{"formula": "bare NiSi(010), in the setting Pnma, whose b is the shortest axis", "case": "Si atom (bonded to 2 Cl, and to 2 Si of the surface) of intact adsorbed SiCl2, coverage 0.89 per nm²", "xc": "r2SCAN ΔSCF on r2SCAN+rVV10 geometries", "remark": "not checked against measurements; the thin slab distorts; the surface is metastable, as it has a lower form; at best metastable, as a reacted form is lower", "work-function-corrected Si 2p3/2 binding energy shift vs. Si with 2 bonded Cl neighbours in SiCl2 vapour (Φ of the adsorbate-free surface added) [eV]": -3.78, "initial-state Si 2p3/2 binding energy shift (vs. Si bound to 2 Cl in gaseous SiCl2, work function of the adsorbate-free surface added) [eV]": -0.24, "final-state (FS) term of the Si 2p3/2 CLS (ref. Si bound to 2 Cl in SiCl2 gas, adsorbate-free surface WF added) [eV]": -3.54}
{"formula": "non-crystalline Ga2O3", "case": "O atom (bonded to 3 Ga; 3.29 Å from the defect) at an O vacancy (charge 0; the missing O was bonded to 3 Ga; nearest metals Ga at 1.6 Å, Ga at 1.7 Å, Ga at 1.8 Å, Ga at 3.2 Å and Ga at 3.4 Å)", "xc": "r2SCAN", "remark": "not checked against measurements; a learned potential made the glass; with the core hole its sign may differ", "O 1s binding energy shift without final-state effects, relative to the O average in the defect-free film [eV]": 0.11, "initial-state O 1s core-level binding energy shift relative to the same atom in the defect-free structure [eV]": -0.23}
{"formula": "Si(100)-(2×1), with one H on each dimer atom", "case": "reaction Si-H* + In(acac)3 → Si-In(acac)2* + Hacac (ligand exchange on a hydrogen-ended surface), 1.18 nm² cell", "xc": "RPBE//r2SCAN+rVV10", "remark": "not checked against measurements", "initial-state adsorption energy ΔE_ads (negative if energetically favourable) [eV]": 0.61, "reaction energy with reactants and products at infinite separation [eV]": 0.31, "reaction energy from isolated reactants to adsorbed products (before desorption) [eV]": 1.28, "energy change on desorption of the product molecule (adsorbed → gas) [eV]": -0.97}
{"formula": "wurtzite BeO", "case": "Vac_Be-mediated Ti_Be diffusion, path: the lowest for long-range travel within one plane, charge 0", "xc": "HSE06", "remark": "a rival form or path lies close; not checked against measurements", "lowest eigenvalue of the saddle-point elastic dipole tensor relative to the orientation-averaged ground state (positive for lattice expansion) [eV]": -5.3, "middle principal value of the elastic dipole difference between the transition state and the orientational average of the ground state, positive for expansion [eV]": 4.3, "maximum eigenvalue of the elastic dipole difference P_saddle − ⟨P_gs⟩, with ⟨ ⟩ the average over orientations (positive = expansive) [eV]": 17.7}
{"formula": "aqueous reaction with reactants SiHF(SiH3)2 and NH2OH and products SiHF(ONH2)(SiH3) and SiH4", "case": "undissociated solutes at 1 mol L⁻¹ in pure water, no explicit solvent molecules", "xc": "ωB97M-V/SMD//B3LYP-D4", "remark": "checked against only a few measurements", "ΔG_rxn at 25 °C [kJ mol⁻¹]": -101.9, "ΔE_elec of reaction [kJ mol⁻¹]": -100.1}
{"formula": "free-standing ZrO2 slab (parent phase: polar orthorhombic Pca21, orientation: (011), cation layers: 4)", "case": "polar axis ∥ c, H2O adsorbed on both sides (3 per side per 38 Å² cell), the positive side losing 1 H⁺ per cell to the negative side", "xc": "r2SCAN+rVV10", "remark": "not checked against measurements", "surface energy (mean of both faces, relative to the crystal and free H2O at 0 K) [J m⁻²]": -0.1, "relative energy (references: bulk monoclinic P21/c and free H2O, 0 K) [meV per cation]": -43.4}
{"formula": "LaCl3 in its bulk form", "sg": "P63/m", "case": "etch reaction LaCl3(s) + 3 iPrOH(g) → La(OiPr)3(g) + 3 HCl(g)", "xc": "r2SCAN+rVV10", "overall reaction energy per atom removed [eV]": 5.28}
{"formula": "amorphous In-Zn oxide (In:Zn = 1:2)", "case": "O atom (bonded to 4 Zn at 1.88 to 2.12 Å), defect-free, quenched sample 3", "xc": "HSE06 on r2SCAN geometries", "remark": "such values missed their lab check; a learned potential made the glass", "electric quadrupole coupling constant C_Q of the O-17 nucleus [MHz]": 2.25}
{"formula": "Mn_5 on TiN(111):F, with F in all sites of the next N layer", "case": "putative global minimum, unreacted with the surface", "xc": "r2SCAN+rVV10", "remark": "this method missed its lab check; a larger cell may hold a lower, longer shape; rests on an intact structure that is metastable against reacting with the surface; the program warned about an electronic state; an idealized termination", "detachment energy of one atom to an isolated adatom [eV]": 1.84}
{"formula": "amorphous In-Ga-Zn oxide (In:Ga:Zn = 1:4:1)", "case": "Zn atom (bonded to 4 O at 1.90 to 2.05 Å), defect-free, quenched sample 4", "xc": "HSE06 on r2SCAN geometries", "remark": "such values missed their lab check; a learned potential made the glass", "⁶⁷Zn C_Q [MHz]": 19.7}
{"formula": "Ga-Zn-O in the amorphous phase (Ga:Zn at. ratio 1:2)", "case": "Zn atom (neighbours O at 1.89, 1.91 and 1.92 Å; nearest metal Zn at 2.82 Å; 2.14 Å from the defect) at an O vacancy holding one H (charge 0; as H on metal; the missing O was bonded to 1 Ga and 3 Zn; nearest metals Zn at 1.7 Å, Zn at 2.0 Å, Zn at 2.1 Å, Ga at 2.2 Å and Zn at 3.3 Å)", "xc": "r2SCAN", "remark": "not checked against measurements; a learned potential made the glass; the isotropic part lacks core polarization; this form is never the stable one in HSE06", "isotropic ⁶⁷Zn hyperfine coupling constant [MHz]": 64.2, "⁶⁷Zn hyperfine principal value (smallest in magnitude) [MHz]": 54.8, "principal value of A(⁶⁷Zn) with the second-largest magnitude [MHz]": 60.5, "largest-magnitude principal value of the ⁶⁷Zn hyperfine tensor [MHz]": 77.3}
{"formula": "TiF2(ads) → TiF(ads) + F(ads) on Al3Ti(110) (Al termination, C precoverage 10.7 nm⁻²)", "case": "1.4 nm² surface supercell", "xc": "rev-vdW-DF2", "remark": "the layer has a lower arrangement that the search missed; the saddle has no imaginary mode on a rigid slab; the surface itself rearranges; counts from the reactant's rearranged layer; the top may be too high, as its layer is in a higher form than the reactant's; may include a further rebuilding of the surface; the saddle is mainly another motion than the bond's breaking", "Ti-F separation at the saddle point for the dissociating bond [Å]": 3.97, "q_ads(TS), net Bader charge [e]": -0.27, "ZPE correction to E_a,fwd [eV]": -0.02}
{"formula": "Rh atom inserted into amorphous SiBCN containing 8% H", "case": "q = 0, cell-to-cell mean", "xc": "PBEsol on r2SCAN geometries", "remark": "not checked against measurements; the glass is a bond-switching model; the guest binds to a flaw of the glass in some cells; charge or spin leaves the guest in some cells; may be too low, as a lower state was found", "barrier for 10 Å migration out of its deepest site [eV]": 3.13}
{"formula": "Pd2Si", "sg": "P-62m, hexagonal", "case": "Co incorporated on the Si sublattice, lowest-energy inequivalent site, rich limits bounded by the elemental phases or spontaneous vacancy formation, competing compounds not considered", "xc": "r2SCAN", "remark": "not checked against measurements", "solution energy of Co under Pd-rich conditions, relative to bulk Co [eV]": -0.03, "solution energy of Co under Si-rich conditions, relative to bulk Co [eV]": 2.05}
{"formula": "amorphous SiO2 sandwiched between Mo(110) electrodes with 1.8 additional O atoms/nm²", "case": "Mo atom (bonded to 1 C at 2.20 Å, 1 Si at 2.58 Å and 8 Mo at 2.58 to 3.19 Å; bonded to the added C; in the electrode's outer plane) at C on O's site (1.4 Å outside the electrode's outer plane) in a stack", "xc": "PBEsol ΔSCF on r2SCAN geometries", "remark": "atoms' shifts narrowly missed their lab check; one small model of the interface; the stack has a lower, rebuilt form", "Mo 3d BE shift vs. the same atom without the defect [eV]": -0.25, "initial-state contribution to the Mo 3d core-level shift relative to the same atom without the defect [eV]": -0.30, "Mo 3d chemical shift due to final-state effects, relative to the same atom in the defect-free system [eV]": 0.05}
{"formula": "am-HfO2 with a surface F concentration of 6.7 at./nm²", "case": "surface Hf atom (bonded to 6 O, and to F of the adsorbate; 3.7 Å below the adsorbate-free surface's top heavy atom) beside intact adsorbed WF6, surface concentration Γ = 0.84 nm⁻²", "xc": "HSE06 ΔSCF on r2SCAN+rVV10 geometries", "remark": "its lab check passed, but had no case like this; one small patch, and a learned potential made the glass; the surface is metastable, as it has a lower form; its calibration, in a metal, may not carry over; a bond of the surface opens; less sure for a transition metal in a compound", "Hf 4f7/2 core-level binding energy (CLBE, from the surface's pre-adsorption vacuum level, aligned to one measured peak) [eV]": 22.25}
{"formula": "NbN", "sg": "P-6m2, hexagonal", "case": "vacancy-assisted Hf migration, substitutional on the Nb site, paired with V_Nb", "xc": "r2SCAN", "hafnium Bader net charge in the minimum-energy state [e]": 1.99, "Hf magnetic moment in the lowest-energy configuration [μB]": 0, "ΔV_rel (ground state) [Å³]": -2.9, "shortest Hf-N distance in the lowest-energy state [Å]": 2.21}
{"formula": "In-Zn-O in the amorphous phase (In:Zn at. ratio 1:5)", "case": "O atom (bonded to 1 In and 3 Zn; 2.69 Å from the defect) at an O vacancy holding one H (charge -1; as H on metal; the missing O was bonded to 2 In and 1 Zn; nearest metals In at 1.7 Å, Zn at 1.8 Å, In at 2.6 Å, Zn at 2.8 Å and In at 3.0 Å)", "xc": "r2SCAN", "remark": "not checked against measurements; a learned potential made the glass; it may ionize in a larger cell; metals trap two of the electrons, and in HSE06 such forms are almost never as stable as charge +1; without the cell's charged background, about 0.2 eV higher per unit of positive charge; with the core hole its sign may differ", "O 1s binding energy shift without final-state effects, relative to the O average in the defect-free film [eV]": -0.06, "initial-state O 1s core-level binding energy shift relative to the same atom in the defect-free structure [eV]": -0.34}
{"formula": "ordered In0.25Al0.75P", "sg": "P-43m, cubic", "case": "Bi incorporated on the P sublattice, atomically ordered alloy", "xc": "HSE06", "remark": "spin-orbit coupling matters here, and is left out; the host's gap may be too narrow", "E(+/0) - E_VBM [eV]": 0.22, "E_CBM - E(+/0) [eV]": 2.18}
{"formula": "planar-constrained hexagonal h-AlN with 16.7% of the cations replaced by Ca and 16.7% by Si", "case": "epitaxial constraint: wurtzite-phase (0001), biaxial strain +2%, single quasirandom configuration, Al32Ca8Si8N48", "xc": "r2SCAN", "remark": "not checked against measurements", "lattice constant a [Å]": 3.249, "c-axis length [Å]": 4.541}
{"formula": "CH3 adsorbed on the Rh(100) surface", "xc": "rev-vdW-DF2", "shortest adsorbate-to-substrate C–Rh bond distance [Å]": 2.10, "shortest adsorbate-to-substrate H–Rh bond distance [Å]": 1.91, "r_max(C–H), adsorbate-internal bonds [Å]": 1.16}
{"formula": "the product complex of the gas-phase ligand exchange Ti(C2H5)Cl3 + Zn(C2H5)2 → Ti(C2H5)2Cl2 + Zn(C2H5)Cl", "case": "singlet", "xc": "ωB97X-D3(BJ)", "Ti-Cl internuclear distance for the bond broken in going from reactants to products [Å]": 2.48, "bond order (Mayer) of the Ti–Cl bond broken on going from reactants to products": 0.58, "Zn-C internuclear distance for the bond broken in going from reactants to products [Å]": 4.59, "bond order (Mayer) of the Zn–C bond broken on going from reactants to products": 0.00, "Ti–C separation for the bond created by the reaction [Å]": 2.04, "Mayer bond order for the titanium–carbon bond established in the course of the reaction": 1.14}
{"formula": "low-cristobalite SiO2(101) (single-silanol coverage: 4.9 nm⁻²)", "case": "band of the bend of OH bonded to Si (mixed with the Si-O stretch of OH bonded to Si; motion of the slab's own bonds; the higher in wavenumber of 2 such; 2 modes per cell) at the reacting site before the step O-SiMe3* + Sn(NMe2)4 → O-Sn(NMe2)3* + SiMe3(NMe2) (earlier: SiMe3(NMe2) binds at O-H and loses NMe2 as HNMe2), 1.6 nm² supercell", "xc": "r2SCAN+rVV10", "remark": "not checked against measurements", "infrared intensity I_⊥ (per cell, field perpendicular to the surface plane) [km/mol]": 32}
{"formula": "TiN(001)/a-HfO2/TiN(001) stack", "case": "N atom (bonded to 4 Ti at 1.98 to 2.09 Å; 2.2 Å from the defect's centre; in the electrode's outer plane) at a Ti vacancy (in the electrode's outer plane) in a stack", "xc": "LAK ΔSCF on r2SCAN geometries", "remark": "atoms' shifts narrowly missed their lab check; one small model of the interface; the stack has a lower, rebuilt form", "N 1s BE shift vs. the same atom without the defect [eV]": -0.69}
{"formula": "amorphous In-Ga-Zn-O (In:Ga:Zn = 3:1:2)", "case": "In atom (bonded to 6 O; 3.84 Å from the defect) at an O vacancy holding two H (charge 0; as two H on metals; the missing O was bonded to 4 In; nearest metals In at 2.1 Å, In at 2.2 Å, In at 2.5 Å, In at 2.5 Å and Ga at 3.6 Å)", "xc": "HSE06 on r2SCAN geometries", "remark": "such values missed their lab check, which had only other elements; a learned potential made the glass", "indium-115 quadrupolar coupling C_Q [MHz]": 66}
{"formula": "Os", "sg": "P6_3/mmc, hexagonal", "case": "Mn replacing Os at the I_2 fault, (0001) plane,", "xc": "r2SCAN", "net atomic charge of Mn from Bader analysis, site nearest the fault plane [e]": 0.82, "d_NN(Mn), site closest to fault plane [Å]": 2.694, "net atomic charge of Mn from Bader analysis, far from the fault [e]": 0.78, "shortest bond length of Mn in the bulk-like region away from the fault [Å]": 2.668, "ΔV_rel at a site remote from the fault plane [Å³]": -1.2}
{"formula": "surface reaction Co(CH2CHCH2)(CO)3(a) → Co(CH2CHCH2)(CO)2(a) + CO(a) on Si-terminated CoSi2(111) with H preadsorbed at 8.1 atoms nm⁻²", "case": "1.49 nm² surface supercell", "xc": "harmonic transition-state theory on rev-vdW-DF2", "remark": "this method missed its lab check on clean surfaces' barriers; the layer has a lower arrangement that the search missed; any barrier to entering the layer is left out; may be too fast, as any rise to the separated fragments isn't counted", "log10 of the reactive uptake coefficient at 300 °C, excluding site blocking by the layer": 0.0}
{"formula": "CH3CH(CH3)NC(CH2)NCH(CH3)CH3* → CH3CH(CH3)NC(CH2)NC(CH3)CH3* + H* on η2-CuAl(001) (Al/Cu-terminated, axis convention b < c < a)", "xc": "harmonic transition-state theory on RPBE//rev-vdW-DF2", "log10(k_f/s⁻¹) at 200 °C": 1.2, "log10(k_f/s⁻¹) at 300 °C": 3.4, "log10(k_f/s⁻¹) at 400 °C": 4.9, "log10 of the reverse rate constant in s⁻¹ at 300 °C, per site at unit coverages": 7.8}
{"formula": "alpha-Al2O3", "sg": "R-3c, rhombohedral", "case": "Ca incorporated on the Al sublattice neighboring Zn incorporated on the Al sublattice, charge -1, spin 1/2, about C1 symmetry, nucleus: Al with 6 O at 1.82 to 1.97 Å, 1.97 Å from the atom with the most spin", "xc": "HSE06", "remark": "the isotropic part lacks core polarization", "smallest-magnitude principal value of the ²⁷Al hyperfine tensor [MHz]": -14.9, "intermediate-magnitude principal value of the ²⁷Al hyperfine tensor [MHz]": -16.1, "aluminum-27 A-tensor principal value with the largest magnitude [MHz]": -17.1}
{"formula": "the aqueous conversion of [CuI2(H2O)]⁻ (distorted trigonal planar, singlet) to [CuI2]⁻ (linear, singlet)", "case": "balanced by liquid water", "xc": "LC-ωPBE-D3(BJ)/SMD//B3LYP-D4 with no outer waters", "remark": "not checked against measurements", "ΔG⦵ at 25 °C [kJ mol⁻¹]": -11.3}
{"formula": "amorphous In-Ga-Zn oxide (In:Ga:Zn = 10:1:1)", "case": "O atom (of a hydroxyl; neighbours In at 2.16 Å (which has 6 O), In at 2.22 Å (5 O), In at 2.46 Å (6 O); H at 0.970 Å; 0.97 Å from the defect) at interstitial H (charge +1; as a hydroxyl; nearest metals In at 2.5 Å, In at 2.6 Å, In at 2.6 Å, In at 2.8 Å and In at 3.1 Å)", "xc": "HSE06 ΔSCF on r2SCAN geometries", "remark": "a learned potential made the glass; includes a lasting rearrangement of the glass; without the cell's charged background, about 0.2 eV higher per unit of positive charge", "O 1s chemical shift in binding energy, referenced to the average of all O sites in the defect-free film [eV]": 1.59}
{"formula": "pristine InP (110) facet", "case": "surface In atom (bonded to 3 P, and to F of the adsorbate; 0.3 Å below the adsorbate-free surface's top heavy atom) beside reacted ClF3 (split into Cl (on In and P), 2 × F (on In) and F (on P)), surface concentration Γ = 0.68 nm⁻²", "xc": "r2SCAN ΔSCF on r2SCAN+rVV10 geometries", "remark": "its lab check passed, but had no case like this; other products may be lower", "ΔE_B(In 3d5/2) relative to the substrate line [eV]": 0.14, "In 3d5/2 initial-state shift vs. the substrate line [eV]": -0.20, "final-state relaxation term in BE(In 3d5/2) − BE(substrate In 3d5/2) [eV]": 0.34}